## ordered GaTe0.25Se0.25S0.5 (Cm)
PBEsol+D3(BJ) results
remark: doubtful: it includes the strain energy of another functional's geometry
energy of mixing from Ga2SeS and Ga2TeS in the C2/m structure: 8.698 meV/atom